Calculated properties

Compound	Symmetry	Case	Method	Result
Sr6Ca2YO9	No. 162	spin-orbit: if heavy	r²SCAN	r2SCAN electron-phonon resistivity at 300 K in the lowest-resistivity direction, including any SOC correction 32.18 uOhm cm; ρ_max/ρ_min over directions (r2SCAN, SOC-corrected where applicable) 1.04; phonon contribution to the resistivity at 77 K from Ziman's formula with the r2SCAN functional and any spin-orbit coupling (SOC) correction 2.22 uOhm cm; phonon-limited (1/ρ)(dρ/dT) at T = 300 K 0.432 % per K; electron transport relaxation time τtr at 300 K (Drude model, r2SCAN, incl. any SOC correction) 20.1 fs; plasma frequency ωp (r²SCAN, with any spin-orbit correction) 2.71 eV
Ba3Ga2Ge2	No. 71	-	r²SCAN	r2SCAN electron-phonon resistivity at 300 K in the lowest-resistivity direction, including any SOC correction 52.61 uOhm cm
Y3C2	No. 164	spin-orbit: if heavy	r²SCAN	r2SCAN electron-phonon resistivity at 300 K in the lowest-resistivity direction, including any SOC correction 29.18 uOhm cm; ρ_max/ρ_min over directions (r2SCAN, SOC-corrected where applicable) 10.15; phonon contribution to the resistivity at 77 K from Ziman's formula with the r2SCAN functional and any spin-orbit coupling (SOC) correction 4.68 uOhm cm; temperature coefficient of the phonon-limited resistivity at 300 K (r2SCAN, with any spin-orbit correction) 0.408 % per K; electron transport relaxation time τtr at 300 K (Drude model, r2SCAN, incl. any SOC correction) 28.4 fs; plasma energy ħω_p (r2SCAN) 2.03 eV
LiLaZn12	Fm-3c	spin-orbit: if heavy	r²SCAN	r2SCAN electron-phonon resistivity at 300 K in the lowest-resistivity direction, including any SOC correction 21.77 uOhm cm; ρ_max/ρ_min over directions (r2SCAN, SOC-corrected where applicable) 1.00; resistivity due to phonon scattering at 77 K, calculated with Ziman's formula 3.82 uOhm cm; temperature coefficient of the phonon-limited resistivity at 300 K (r2SCAN, with any spin-orbit correction) 0.357 % per K; electron transport relaxation time τtr at 300 K (Drude model, r2SCAN, incl. any SOC correction) 23.4 fs; plasma frequency ωp (r²SCAN, with any spin-orbit correction) 3.10 eV
Sc2SiBSe	No. 194	spin-orbit: if heavy	r²SCAN	r2SCAN electron-phonon resistivity at 300 K in the lowest-resistivity direction, including any SOC correction 16.86 uOhm cm; ρ_max/ρ_min over directions (r2SCAN, SOC-corrected where applicable) 5.16; resistivity due to phonon scattering at 77 K, calculated with Ziman's formula 1.85 uOhm cm; temperature coefficient of the phonon-limited resistivity at 300 K (r2SCAN, with any spin-orbit correction) 0.430 % per K; electron transport relaxation time τtr at 300 K (Drude model, r2SCAN, incl. any SOC correction) 13.6 fs; plasma frequency ωp (r²SCAN, with any spin-orbit correction) 3.95 eV
Ni5CoS4	No. 5	spin-orbit: if heavy	r²SCAN	r2SCAN electron-phonon resistivity at 300 K in the lowest-resistivity direction, including any SOC correction 24.74 uOhm cm; ρ_max/ρ_min over directions (r2SCAN, SOC-corrected where applicable) 1.32; phonon contribution to the resistivity at 77 K from Ziman's formula with the r2SCAN functional and any spin-orbit coupling (SOC) correction 2.62 uOhm cm; temperature coefficient of the phonon-limited resistivity at 300 K (r2SCAN, with any spin-orbit correction) 0.405 % per K; electron transport relaxation time τtr at 300 K (Drude model, r2SCAN, incl. any SOC correction) 21.9 fs; plasma frequency ωp (r²SCAN, with any spin-orbit correction) 2.84 eV
NaCl-type indium arsenide	-	-	r²SCAN	r2SCAN electron-phonon resistivity at 300 K in the lowest-resistivity direction, including any SOC correction 33.95 uOhm cm
Cu3Al	No. 12	-	r²SCAN	r2SCAN electron-phonon resistivity at 300 K in the lowest-resistivity direction, including any SOC correction 4.18 uOhm cm
MoP	P-6m2	spin-orbit: if heavy	r²SCAN	r2SCAN electron-phonon resistivity at 300 K in the lowest-resistivity direction, including any SOC correction 9.09 uOhm cm; ρ_max/ρ_min over directions (r2SCAN, SOC-corrected where applicable) 1.38; phonon contribution to the resistivity at 77 K from Ziman's formula with the r2SCAN functional and any spin-orbit coupling (SOC) correction 0.96 uOhm cm; temperature coefficient of the phonon-limited resistivity at 300 K (r2SCAN, with any spin-orbit correction) 0.411 % per K; electron transport relaxation time τtr at 300 K (Drude model, r2SCAN, incl. any SOC correction) 14.5 fs; plasma frequency ωp (r²SCAN, with any spin-orbit correction) 5.51 eV
NaCa2C6S2	No. 11	-	r²SCAN	r2SCAN electron-phonon resistivity at 300 K in the lowest-resistivity direction, including any SOC correction 5.76 uOhm cm
Sc3NbBe4Si4	No. 164	spin-orbit: if heavy	r²SCAN	r2SCAN electron-phonon resistivity at 300 K in the lowest-resistivity direction, including any SOC correction 25.13 uOhm cm; ρ_max/ρ_min over directions (r2SCAN, SOC-corrected where applicable) 1.68; resistivity due to phonon scattering at 77 K, calculated with Ziman's formula 2.28 uOhm cm; temperature coefficient of the phonon-limited resistivity at 300 K (r2SCAN, with any spin-orbit correction) 0.427 % per K; electron transport relaxation time τtr at 300 K (Drude model, r2SCAN, incl. any SOC correction) 16.2 fs; plasma frequency ωp (r²SCAN, with any spin-orbit correction) 3.22 eV
MgTi2N3	No. 12	spin-orbit: if heavy	r²SCAN	r2SCAN electron-phonon resistivity at 300 K in the lowest-resistivity direction, including any SOC correction 29.03 uOhm cm; ρ_max/ρ_min over directions (r2SCAN, SOC-corrected where applicable) 1.16; phonon contribution to the resistivity at 77 K from Ziman's formula with the r2SCAN functional and any spin-orbit coupling (SOC) correction 2.18 uOhm cm; phonon-limited (1/ρ)(dρ/dT) at T = 300 K 0.465 % per K; electron transport relaxation time τtr at 300 K (Drude model, r2SCAN, incl. any SOC correction) 8.4 fs; plasma frequency ωp (r²SCAN, with any spin-orbit correction) 4.30 eV
Mg3B4O	No. 166	spin-orbit: if heavy	r²SCAN	r2SCAN electron-phonon resistivity at 300 K in the lowest-resistivity direction, including any SOC correction 12.80 uOhm cm; ρ_max/ρ_min over directions (r2SCAN, SOC-corrected where applicable) 6.36; phonon contribution to the resistivity at 77 K from Ziman's formula with the r2SCAN functional and any spin-orbit coupling (SOC) correction 0.30 uOhm cm; phonon-limited (1/ρ)(dρ/dT) at T = 300 K 0.622 % per K; electron transport relaxation time τtr at 300 K (Drude model, r2SCAN, incl. any SOC correction) 12.3 fs; plasma frequency ωp (r²SCAN, with any spin-orbit correction) 4.72 eV
PdBe5	No. 216	spin-orbit: if heavy	r²SCAN	r2SCAN electron-phonon resistivity at 300 K in the lowest-resistivity direction, including any SOC correction 23.68 uOhm cm; ρ_max/ρ_min over directions (r2SCAN, SOC-corrected where applicable) 1.00; phonon contribution to the resistivity at 77 K from Ziman's formula with the r2SCAN functional and any spin-orbit coupling (SOC) correction 1.62 uOhm cm; phonon-limited (1/ρ)(dρ/dT) at T = 300 K 0.484 % per K; electron transport relaxation time τtr at 300 K (Drude model, r2SCAN, incl. any SOC correction) 19.5 fs; plasma frequency ωp (r²SCAN, with any spin-orbit correction) 3.26 eV
cubic perovskite CaNiH3	-	spin-orbit: if heavy	r²SCAN	r2SCAN electron-phonon resistivity at 300 K in the lowest-resistivity direction, including any SOC correction 2.64 uOhm cm; ρ_max/ρ_min over directions (r2SCAN, SOC-corrected where applicable) 1.00; resistivity due to phonon scattering at 77 K, calculated with Ziman's formula 0.13 uOhm cm; temperature coefficient of the phonon-limited resistivity at 300 K (r2SCAN, with any spin-orbit correction) 0.801 % per K; electron transport relaxation time τtr at 300 K (Drude model, r2SCAN, incl. any SOC correction) 67.8 fs; plasma frequency ωp (r²SCAN, with any spin-orbit correction) 5.23 eV
ScTiRu2	No. 123	spin-orbit: if heavy	r²SCAN	r2SCAN electron-phonon resistivity at 300 K in the lowest-resistivity direction, including any SOC correction 4.74 uOhm cm; ρ_max/ρ_min over directions (r2SCAN, SOC-corrected where applicable) 1.11; phonon contribution to the resistivity at 77 K from Ziman's formula with the r2SCAN functional and any spin-orbit coupling (SOC) correction 0.62 uOhm cm; temperature coefficient of the phonon-limited resistivity at 300 K (r2SCAN, with any spin-orbit correction) 0.378 % per K; electron transport relaxation time τtr at 300 K (Drude model, r2SCAN, incl. any SOC correction) 27.8 fs; plasma frequency ωp (r²SCAN, with any spin-orbit correction) 6.00 eV
Ti3AlO	Cmcm	-	r²SCAN	r2SCAN electron-phonon resistivity at 300 K in the lowest-resistivity direction, including any SOC correction 26.79 uOhm cm
C49-titanium disilicide	-	-	r²SCAN	r2SCAN electron-phonon resistivity at 300 K in the lowest-resistivity direction, including any SOC correction 13.06 uOhm cm
Y4ZrRuRhN	Cc	-	r²SCAN	r2SCAN electron-phonon resistivity at 300 K in the lowest-resistivity direction, including any SOC correction 134.96 uOhm cm
CaYH4	No. 123	spin-orbit: if heavy	r²SCAN	r2SCAN electron-phonon resistivity at 300 K in the lowest-resistivity direction, including any SOC correction 25.22 uOhm cm; ρ_max/ρ_min over directions (r2SCAN, SOC-corrected where applicable) 1.21; resistivity due to phonon scattering at 77 K, calculated with Ziman's formula 3.97 uOhm cm; temperature coefficient of the phonon-limited resistivity at 300 K (r2SCAN, with any spin-orbit correction) 0.425 % per K; electron transport relaxation time τtr at 300 K (Drude model, r2SCAN, incl. any SOC correction) 12.2 fs; plasma frequency ωp (r²SCAN, with any spin-orbit correction) 3.76 eV
ordered Zr0.5Ti0.5N	No. 166	spin-orbit: if heavy	r²SCAN	r2SCAN electron-phonon resistivity at 300 K in the lowest-resistivity direction, including any SOC correction 19.06 uOhm cm; ρ_max/ρ_min over directions (r2SCAN, SOC-corrected where applicable) 1.06; phonon contribution to the resistivity at 77 K from Ziman's formula with the r2SCAN functional and any spin-orbit coupling (SOC) correction 1.81 uOhm cm; temperature coefficient of the phonon-limited resistivity at 300 K (r2SCAN, with any spin-orbit correction) 0.421 % per K; electron transport relaxation time τtr at 300 K (Drude model, r2SCAN, incl. any SOC correction) 4.4 fs; plasma frequency ωp (r²SCAN, with any spin-orbit correction) 7.46 eV
Sc3MgB8	No. 191	spin-orbit: if heavy	r²SCAN	r2SCAN electron-phonon resistivity at 300 K in the lowest-resistivity direction, including any SOC correction 9.63 uOhm cm; ρ_max/ρ_min over directions (r2SCAN, SOC-corrected where applicable) 1.82; phonon contribution to the resistivity at 77 K from Ziman's formula with the r2SCAN functional and any spin-orbit coupling (SOC) correction 0.32 uOhm cm; phonon-limited (1/ρ)(dρ/dT) at T = 300 K 0.553 % per K; electron transport relaxation time τtr at 300 K (Drude model, r2SCAN, incl. any SOC correction) 19.5 fs; plasma frequency ωp (r²SCAN, with any spin-orbit correction) 4.70 eV
Sr2Y3N4	No. 166	spin-orbit: if heavy	r²SCAN	r2SCAN electron-phonon resistivity at 300 K in the lowest-resistivity direction, including any SOC correction 4.93 uOhm cm; ρ_max/ρ_min over directions (r2SCAN, SOC-corrected where applicable) 360.92; phonon contribution to the resistivity at 77 K from Ziman's formula with the r2SCAN functional and any spin-orbit coupling (SOC) correction 0.78 uOhm cm; temperature coefficient of the phonon-limited resistivity at 300 K (r2SCAN, with any spin-orbit correction) 0.414 % per K; electron transport relaxation time τtr at 300 K (Drude model, r2SCAN, incl. any SOC correction) 193.6 fs; plasma frequency ωp (r²SCAN, with any spin-orbit correction) 1.85 eV
MgCuZn	Imma	spin-orbit: if heavy	r²SCAN	r2SCAN electron-phonon resistivity at 300 K in the lowest-resistivity direction, including any SOC correction 4.83 uOhm cm; ρ_max/ρ_min over directions (r2SCAN, SOC-corrected where applicable) 1.16; phonon contribution to the resistivity at 77 K from Ziman's formula with the r2SCAN functional and any spin-orbit coupling (SOC) correction 0.76 uOhm cm; temperature coefficient of the phonon-limited resistivity at 300 K (r2SCAN, with any spin-orbit correction) 0.366 % per K; electron transport relaxation time τtr at 300 K (Drude model, r2SCAN, incl. any SOC correction) 22.0 fs; plasma frequency ωp (r²SCAN, with any spin-orbit correction) 6.56 eV
Sc2Mg7N	No. 164	spin-orbit: if heavy	r²SCAN	r2SCAN electron-phonon resistivity at 300 K in the lowest-resistivity direction, including any SOC correction 10.51 uOhm cm; ρ_max/ρ_min over directions (r2SCAN, SOC-corrected where applicable) 3.96; phonon contribution to the resistivity at 77 K from Ziman's formula with the r2SCAN functional and any spin-orbit coupling (SOC) correction 1.44 uOhm cm; temperature coefficient of the phonon-limited resistivity at 300 K (r2SCAN, with any spin-orbit correction) 0.400 % per K; electron transport relaxation time τtr at 300 K (Drude model, r2SCAN, incl. any SOC correction) 17.0 fs; plasma frequency ωp (r²SCAN, with any spin-orbit correction) 4.53 eV
LiTi6C5O2	No. 166	spin-orbit: if heavy	r²SCAN	r2SCAN electron-phonon resistivity at 300 K in the lowest-resistivity direction, including any SOC correction 21.87 uOhm cm; ρ_max/ρ_min over directions (r2SCAN, SOC-corrected where applicable) 51.15; phonon contribution to the resistivity at 77 K from Ziman's formula with the r2SCAN functional and any spin-orbit coupling (SOC) correction 1.37 uOhm cm; phonon-limited (1/ρ)(dρ/dT) at T = 300 K 0.535 % per K; electron transport relaxation time τtr at 300 K (Drude model, r2SCAN, incl. any SOC correction) 17.1 fs; plasma frequency ωp (r²SCAN, with any spin-orbit correction) 2.97 eV
LiYAlB6	No. 51	spin-orbit: if heavy	r²SCAN	r2SCAN electron-phonon resistivity at 300 K in the lowest-resistivity direction, including any SOC correction 5.44 uOhm cm; ρ_max/ρ_min over directions (r2SCAN, SOC-corrected where applicable) 4.39; phonon contribution to the resistivity at 77 K from Ziman's formula with the r2SCAN functional and any spin-orbit coupling (SOC) correction 0.40 uOhm cm; phonon-limited (1/ρ)(dρ/dT) at T = 300 K 0.575 % per K; electron transport relaxation time τtr at 300 K (Drude model, r2SCAN, incl. any SOC correction) 22.9 fs; plasma frequency ωp (r²SCAN, with any spin-orbit correction) 4.45 eV
NbMoN2	No. 187	spin-orbit: if heavy	r²SCAN	r2SCAN electron-phonon resistivity at 300 K in the lowest-resistivity direction, including any SOC correction 26.07 uOhm cm; ρ_max/ρ_min over directions (r2SCAN, SOC-corrected where applicable) 1.39; resistivity due to phonon scattering at 77 K, calculated with Ziman's formula 3.04 uOhm cm; temperature coefficient of the phonon-limited resistivity at 300 K (r2SCAN, with any spin-orbit correction) 0.424 % per K; electron transport relaxation time τtr at 300 K (Drude model, r2SCAN, incl. any SOC correction) 5.3 fs; plasma frequency ωp (r²SCAN, with any spin-orbit correction) 5.39 eV
Nb5Be2Si	No. 140	spin-orbit: if heavy	r²SCAN	r2SCAN electron-phonon resistivity at 300 K in the lowest-resistivity direction, including any SOC correction 65.52 uOhm cm; ρ_max/ρ_min over directions (r2SCAN, SOC-corrected where applicable) 1.30; phonon contribution to the resistivity at 77 K from Ziman's formula with the r2SCAN functional and any spin-orbit coupling (SOC) correction 12.00 uOhm cm; temperature coefficient of the phonon-limited resistivity at 300 K (r2SCAN, with any spin-orbit correction) 0.371 % per K; electron transport relaxation time τtr at 300 K (Drude model, r2SCAN, incl. any SOC correction) 6.2 fs; plasma frequency ωp (r²SCAN, with any spin-orbit correction) 3.18 eV
Mg4In3H2	No. 139	spin-orbit: if heavy	r²SCAN	r2SCAN electron-phonon resistivity at 300 K in the lowest-resistivity direction, including any SOC correction 6.86 uOhm cm; ρ_max/ρ_min over directions (r2SCAN, SOC-corrected where applicable) 5.81; phonon contribution to the resistivity at 77 K from Ziman's formula with the r2SCAN functional and any spin-orbit coupling (SOC) correction 1.86 uOhm cm; temperature coefficient of the phonon-limited resistivity at 300 K (r2SCAN, with any spin-orbit correction) 0.358 % per K; electron transport relaxation time τtr at 300 K (Drude model, r2SCAN, incl. any SOC correction) 9.7 fs; plasma frequency ωp (r²SCAN, with any spin-orbit correction) 7.31 eV
Zr2NbCdB4	No. 187	spin-orbit: if heavy	r²SCAN	r2SCAN electron-phonon resistivity at 300 K in the lowest-resistivity direction, including any SOC correction 12.43 uOhm cm; ρ_max/ρ_min over directions (r2SCAN, SOC-corrected where applicable) 4.82; phonon contribution to the resistivity at 77 K from Ziman's formula with the r2SCAN functional and any spin-orbit coupling (SOC) correction 2.20 uOhm cm; temperature coefficient of the phonon-limited resistivity at 300 K (r2SCAN, with any spin-orbit correction) 0.403 % per K; electron transport relaxation time τtr at 300 K (Drude model, r2SCAN, incl. any SOC correction) 15.2 fs; plasma frequency ωp (r²SCAN, with any spin-orbit correction) 4.36 eV
Sc3N2S	No. 194	spin-orbit: if heavy	r²SCAN	r2SCAN electron-phonon resistivity at 300 K in the lowest-resistivity direction, including any SOC correction 11.86 uOhm cm; ρ_max/ρ_min over directions (r2SCAN, SOC-corrected where applicable) 33.28; phonon contribution to the resistivity at 77 K from Ziman's formula with the r2SCAN functional and any spin-orbit coupling (SOC) correction 0.67 uOhm cm; temperature coefficient of the phonon-limited resistivity at 300 K (r2SCAN, with any spin-orbit correction) 0.481 % per K; electron transport relaxation time τtr at 300 K (Drude model, r2SCAN, incl. any SOC correction) 22.9 fs; plasma energy ħω_p (r2SCAN) 3.49 eV